{"compound": "a-Ga2O3 containing one V_O", "system": "number of atoms: 180, sample index: 5", "method": "HSE06", "remark": "a learned potential made the glass; not checked against measurements", "migration energy for long-range transport measured from the global-minimum site, charge state +2 [eV]": 2.12}
{"compound": "ε-Cu3Sn", "space_group": "Pmmn", "system": "in the setting with a < b", "method": "r2SCAN", "remark": "not checked against measurements", "Sharvin conductance per unit area through the (001) plane [×10¹⁵ S/m²]": 0.735, "Sharvin conductance per unit area through the (100) plane [×10¹⁵ S/m²]": 0.746, "Sharvin conductance per unit area through the (010) plane [×10¹⁵ S/m²]": 0.802, "Sharvin conductance per unit area through the (110) plane [×10¹⁵ S/m²]": 0.796, "Sharvin conductance per unit area through the (101) plane [×10¹⁵ S/m²]": 0.784, "Sharvin conductance per unit area through the (011) plane [×10¹⁵ S/m²]": 0.759}
{"compound": "amorphous fluorinated silicon oxide (SiOF) with 7 at.% fluorine (simulation cell Si36F8O68)", "system": "one He atom, passing through the bottleneck of one cell (ring of 9 Si and 9 O), centred 1.73 Å from the nearest atom of the undeformed glass, tightest contact He to F at 2.23 Å", "method": "transition-state theory on r2SCAN+rVV10", "remark": "not checked against measurements; the glass is a bond-switching model; uncertain by an order of magnitude or more; a real film may be far more permeable", "log₁₀ gas permeability in mol·m/(m²·s·Pa), that cell, dilute limit, 25 °C": -18.0, "log₁₀ gas permeability in mol·m/(m²·s·Pa), that cell, dilute limit, 200 °C": -16.2, "log₁₀ gas permeability in mol·m/(m²·s·Pa), that cell, dilute limit, 400 °C": -15.3, "log₁₀ gas permeability in mol·m/(m²·s·Pa), that cell, dilute limit, 900 °C": -14.3}
{"compound": "indium zinc oxide (amorphous, 1 In per 1 Zn)", "system": "O atom (bonded to 4 In; 3.14 Å from the defect) at interstitial H (charge -1; as a hydroxyl; nearest metals Zn at 2.7 Å, In at 2.7 Å, In at 2.8 Å, Zn at 2.8 Å and In at 3.0 Å)", "method": "r2SCAN", "remark": "not checked against measurements; a learned potential made the glass; it may ionize in a larger cell; metals trap two of the electrons, and in HSE06 such forms are almost never as stable as charge +1; includes a lasting rearrangement of the glass; without the cell's charged background, about 0.2 eV higher per unit of positive charge; with the core hole its sign may differ", "initial-state oxygen 1s core-electron binding energy minus its mean value in the film without defects [eV]": 0.03, "O 1s binding energy shift in the initial-state approximation, relative to the same atom without the defect [eV]": 0.14}
{"compound": "OH on N's site in free-standing monolayer h-BN", "method": "r2SCAN+rVV10", "remark": "a lower bound, as the guest's own compounds aren't counted; not checked against measurements", "ΔH_f of the neutral defect, B-rich, O referenced to O2 gas and H to H2 gas [eV]": -3.29, "ΔH_f of the neutral defect, N-rich, O referenced to O2 gas and H to H2 gas [eV]": -0.61}
{"compound": "sapphire (alumina)", "system": "Al self-interstitial (Al_i), charge +2, spin 1/2, about C3 symmetry, nucleus: O with 4 Al at 1.77 to 2.11 Å, 1.77 Å from the atom with the most spin, mean of 3 alike", "method": "r2SCAN on HSE06 geometries", "remark": "this charge is never the stable one; in a test radical the isotropic part was over 25% off the all-electron value", "¹⁷O isotropic hyperfine coupling constant [MHz]": -16.1, "anisotropic ¹⁷O hyperfine coupling constant b (A∥ = a + 2b) [MHz]": -2.29}
{"compound": "CsCl-type MgPd", "space_group": "Pm-3m", "system": "r2SCAN-optimized geometry", "method": "HSE06", "remark": "the lattice has imaginary phonons at 295 K in one or more functionals", "product of bulk resistivity and electron mean free path, ρ₀λ, for constant mean free path [×10⁻¹⁶ Ω m²]": 8.10}
{"compound": "dehydrated surface of amorphous SiO2 bearing strained, exposed Si centers and 1.4 free OH groups per square nanometer", "system": "reaction BCl3 → BCl2* + Cl*, 1.45 nm² surface unit cell", "method": "optB88-vdW//r2SCAN+rVV10", "remark": "r2SCAN+rVV10 missed its lab check on barriers; one patch of a glass that a learned potential made; the slab has a lower form", "surface reaction barrier starting from the adsorbed state [eV]": 0.30, "transition-state energy referenced to the reactants at infinite separation [eV]": -0.30}
{"compound": "Mg on a Cu site at the Σ5 (310)[001] symmetric tilt grain boundary of θ-phase CuAl2", "system": "one solute per 0.91 nm² of boundary area", "method": "RPBE", "remark": "not checked against measurements", "effect of solute on work of separation, per solute atom, Rice-Wang (positive = cohesion-enhancing, negative = embrittling), ground-state solute site on either fracture surface [eV]": -1.27}
{"compound": "Si(100)-(2×1) with two Cl atoms per dimer, one at each end", "system": "surface Si atom (bonded to Cl and 2 Si, and to O of the adsorbate; 1.9 Å below the adsorbate-free surface's top heavy atom) beside reacted acetone (inserted into a surface Si-Si bond), at a coverage of 0.85/nm²", "method": "r2SCAN+rVV10", "remark": "other products may be lower", "internuclear distance of the silicon-chlorine bond [Å]": 2.04, "smallest bond length d(Si–Si) [Å]": 2.32, "maximum bond distance r_max(Si–Si) [Å]": 2.38, "Si(surface)-O(adsorbate) bond distance [Å]": 1.64}
{"compound": "surface decomposition of SiClI* to SiI* + Cl* on the Si termination of NbSi2(10-12)", "method": "RPBE//rev-vdW-DF2", "remark": "not checked against measurements; a pose with a barely broken bond is lower", "reaction energy for separately adsorbed reactants and products [eV]": -0.80}
{"compound": "Ru(10-11) with adsorbed NH2", "method": "r2SCAN+rVV10//rev-vdW-DF2", "remark": "the same calculation in rev-vdW-DF2 missed its lab check", "ΔE_f [NH3(g)/H2(g) reference] [eV]": -1.08}
{"compound": "gaseous V(O)H3", "system": "name: trihydridooxovanadium", "method": "ωB97M-V//ωB97X-D3(BJ)", "V 3d character of the added electron's orbital in the geometry-optimised anion [%]": 88, "H 1s character of the added electron's orbital in the geometry-optimised anion [%]": 7, "root-mean-square radius of the excess electron's orbital at the optimized anion geometry [Å]": 1.1}
{"compound": "TiSi2", "space_group": "Fddd", "system": "free-standing 0.64 nm thick (001) film, with a the shortest axis and c the longest, 3 atomic layers, with 5.1 N atoms/nm² adsorbed in an ordered layer on the top face, 300 K, current along [100]", "method": "PBEsol on rescaled r2SCAN geometries", "remark": "not checked against measurements", "conductance per unit width in the ballistic limit [G₀/nm]": 3.24, "conductance per unit cross-section in the ballistic limit [×10¹⁵ S/m²]": 0.394, "(G_bal/A)/(G_bal/A)_bulk": 0.586, "conductivity ratio σ/σ_bulk assuming equal, constant relaxation times": 0.338, "ballistic conductance ratio G/G_clean (same crystallographic direction)": 0.634}
{"compound": "gaseous C6F12O", "system": "name: perfluoro(2-methyl-3-pentanone)", "method": "ωB97M-V//ωB97X-D3(BJ)", "first vertical ionization energy [eV]": 11.60, "adiabatic IE [eV]": 11.05, "adiabatic electron affinity (AEA) [eV]": 1.69}
{"compound": "gas-phase reaction Ti(NEtMe)4 + SiH4 → TiH(NEtMe)3 + SiH3(NEtMe)", "method": "PBE0-D3(BJ)", "remark": "not checked against measurements", "heat of reaction at 298 K (ΔH, negative if exothermic) [kJ mol⁻¹]": 56.8, "reaction entropy at a temperature of 298 K and a pressure of 1 bar [J/(mol K)]": 31}
{"compound": "cubic yttrium oxide", "space_group": "Ia-3", "system": "Ta-for-Y substitution (TaY), Wyckoff position 24d, coordinated by 6 O at an average distance of 2.28 Å", "method": "r2SCAN with HSE06 band edges", "remark": "spin-orbit coupling matters here, and is left out; less sure for a partly filled d or f shell; the host's gap may be too narrow", "E(+2/0) - E_VBM [eV]": 4.62, "E_CBM - E(+2/0) [eV]": 1.03}
{"compound": "formation of [Co(N2H4)(H2O)5]²⁺ from [Co(H2O)6]²⁺ and N2H4 in aqueous solution with release of H2O", "system": "ligand, in any protonation state: hydrazine", "method": "ωB97M-V/C-PCM//B3LYP-D4 with no outer waters", "remark": "the same calculation in ωB97M-V/SMD missed its lab check", "log10 of the complex formation constant at 25 °C": 4.7}
{"compound": "MoSi2-type Hf2Cu", "system": "r2SCAN-optimized geometry", "method": "LAK + Boltzmann transport with a constant mean free path", "remark": "not checked against measurements", "[ρ(B) − ρ(0)]/ρ(0) (orbital, B ⊥ J, mean of three axes, Bλ = 100 T nm) [%]": 1.4, "[ρ(B) − ρ(0)]/ρ(0) (orbital, B ⊥ J, mean of three axes, Bλ = 1000 T nm) [%]": 44, "orbital LMR at B × MFP = 100 T nm (mean of three axes) [%]": 0.87, "orbital LMR at B × MFP = 1000 T nm (mean of three axes) [%]": 15}
{"compound": "free pair of neutral krypton and iodine atoms", "system": "unrestricted formalism, lowest electronic state obtained", "method": "scalar-relativistic r2SCAN", "number of unpaired electrons (n_α − n_β) at r = 2.2 Å": 1, "number of unpaired electrons (n_α − n_β) at r = 2.4 Å": 1, "number of unpaired electrons (n_α − n_β) at r = 2.6 Å": 1, "number of unpaired electrons (n_α − n_β) at r = 2.8 Å": 1, "number of unpaired electrons (n_α − n_β) at r = 3 Å": 1, "number of unpaired electrons (n_α − n_β) at r = 3.25 Å": 1}
{"compound": "ordered Hf0.5Zr0.5O2", "space_group": "P21", "system": "Ce-for-Zr substitution (CeZr), ordered alloy", "method": "r2SCAN", "QTAIM charge of the Ce atom with the defect in the 0 charge state [e]": 2.41, "QTAIM charge of the Ce atom with the defect in the -1 charge state [e]": 2.14}
{"compound": "zinc-blende gallium phosphide", "space_group": "F-43m", "system": "Ta-for-Ga substitution (TaGa), charge state 0, 2 unpaired spins, defect concentration 1e20 cm⁻³", "method": "HSE06 (partly with r2SCAN force constants) + T-matrix and Boltzmann transport", "remark": "the same calculation in r2SCAN missed its lab check; leaves out scattering by the defect's spin or reorientation; from a small supercell, whose images affect the defect strongly", "κ_lat at room temperature with boundary scattering (L = 20 nm) [W m-1 K-1]": 6.27, "κ_lat at room temperature with boundary scattering (L = 100 nm) [W m-1 K-1]": 12.8, "κ_lat at room temperature with boundary scattering (L = 1000 nm) [W m-1 K-1]": 22.3}
{"compound": "the gas-phase dissociation SiCl2(OtBu)⁻ → SiCl(OtBu) + Cl⁻", "method": "ωB97M-V//ωB97X-D3(BJ)", "remark": "not checked against measurements", "dissociation energy D_0 [eV]": 1.59}
{"compound": "the bcc Mo(001) / fcc Ir(001) junction", "system": "listed from the bottom up, matched at 10:13 surface cells, strained by up to 0.8%, each crystal's close-packed rows turned from the last one's by 15°", "method": "PBEsol + Landauer transport", "remark": "the same calculation in r2SCAN missed its lab check; an idealized interface", "area-normalized resistance [fΩ m²]": 1.33, "electron reflection coefficient R (mean), bottom Mo side incidence [%]": 60.5, "mean electron reflection probability for incidence from the upper Ir [%]": 74.8, "G/A (Landauer) [×10¹⁵ S/m²]": 0.5075}
{"compound": "clean molybdenum (110) versus OH-terminated amorphous SiO2 (4.1 OH/nm²)", "system": "initial uptake of MoCl5 after the inhibitor N,N-dimethylaniline (100 Pa; a full layer wherever it stays), under 10 Pa of precursor", "method": "transition-state theory on rev-vdW-DF2//r2SCAN+rVV10 (no better than guessing on published processes)", "remark": "this method missed its lab check on sticking probabilities; first steps on ideal surfaces, not a film's selectivity; one patch of a glass that a learned potential made; the slab has a lower form; this approach missed its lab check on selectivity; uptake on Mo(110) may be too high; uptake on SiO2 may be too low", "log10 of the uptake rate ratio of Mo(110) to SiO2 at 250 °C": 2.0}
{"compound": "aqueous [MoO3(C6H4NO2)(OH)]²⁻", "system": "distorted octahedral, singlet, ligand bound by 1 carboxyl O and 1 ring N; ligand, in any protonation state: picolinate", "method": "B3LYP-D4/C-PCM with no outer waters", "Mo–O_carboxyl bond distance [Å]": 2.278, "length of the bond between Mo and the ring N of the ligand [Å]": 2.414, "shortest bond length from Mo to oxo [Å]": 1.747, "longest bond length from Mo to oxo [Å]": 1.766, "Mo–OH distance [Å]": 2.079}
{"compound": "an O vacancy with added SH near the interface of amorphous Al2O3 on amorphous InGaZnO4", "system": "0.2 Å into the amorphous InGaZnO4 from interface 1", "method": "HSE06", "remark": "one site in one model; the glass itself may hold the carrier; the passivant doesn't stay bonded at the defect; this method missed its lab check", "+4/+3 trap level above the valence band edge of amorphous InGaZnO4 [eV]": 0.75, "+3/+1 trap level above the valence band edge of amorphous InGaZnO4 [eV]": 1.98}
{"compound": "indium gallium oxide (amorphous, 3 In per 1 Ga)", "system": "54 In atoms, melt-quench model no. 1, without defects", "method": "HSE06 on r2SCAN geometries", "remark": "such values missed their lab check, which had only other elements; a learned potential made the glass", "avg. ¹¹⁵In QCC magnitude (C_Q, all sites) [MHz]": 209, "magnitude of the ¹¹⁵In quadrupole coupling constant C_Q averaged over the 20 atoms with 5 O nearest neighbors [MHz]": 199, "magnitude of the ¹¹⁵In quadrupole coupling constant C_Q averaged over the 31 atoms with 6 O nearest neighbors [MHz]": 213}
{"compound": "4H-silicon carbide", "system": "Al–F defect pair (Al_Si–F_i), 4H polytype, charge 0, Cs symmetry, local vibrational mode: the 2nd highest of 4, mostly of atoms other than the defect's F and Al, in a phonon gap", "method": "PBEsol at r2SCAN's lattice", "remark": "its lab check passed, but had no case like this", "harm. freq. [cm^-1]": 700}
{"compound": "polar orthorhombic (Pca21) Hf0.5Zr0.5O2 with Al on 6.25% of the cation sites and compensating vacancies on 1.56% of the O sites", "system": "(111) film at +1% biaxial strain, one quasi-random Hf15Zr15Al2O63 cell, uniform polarization reversal with oxygen crossing the cation planes, through Pbcm", "method": "r2SCAN", "remark": "the same calculation in r2SCAN+rVV10 missed its lab check; real films switch at far lower fields", "intrinsic switching field from the maximum slope of the energy path, forward [MV/cm]": 17.3, "homogeneous-switching coercive field from the path's steepest slope, backward [MV/cm]": 16.3}
{"compound": "ligand redistribution AlH(CH3)2(g) + SiH2Cl2(g) → AlH(CH3)Cl(g) + SiH2ClCH3(g)", "method": "r2SCAN-D4//ωB97X-D3(BJ)", "remark": "not checked against measurements", "enthalpic barrier at 298 K from infinitely separated reactants along the singlet reaction path [kJ mol⁻¹]": 53.9}
{"compound": "W adatom on bare TiN(100)", "method": "transition-state theory on rev-vdW-DF2 with r2SCAN+rVV10's prefactor", "remark": "the same calculation in r2SCAN+rVV10 missed its lab check on barriers", "single-path hopping rate in the most favorable direction at 25 °C [s⁻¹]": 830, "single-path hopping rate in the most favorable direction at 100 °C [s⁻¹]": 58000, "single-path hopping rate in the most favorable direction at 250 °C [s⁻¹]": 7.3e+06, "single-path hopping rate in the most favorable direction at 400 °C [s⁻¹]": 1.1e+08}